According to DFT-r2SCAN, a H dopant on an O site (H_O) in ceria (CeO2) (remark: this charge state isn't settled) has a r_min(H–Ce), charge state q = 0 of 2.41 Å and an off-center distance of the H dopant, charge state 0 of 0.07 Å.